[ωB97M-V with measured sublimation enthalpies] reaction Ru(acac)2(CO)2(g) + chd(g) → Ru(s) + cyclo[CH2CH2CH2CH2CHCH](g) + 3 C2H4(g) + 6 CO(g), acac: acetylacetonate, chd: 1,3-cyclohexadiene (remark: this method missed its lab check): reaction enthalpy at 298 K = 4.75 eV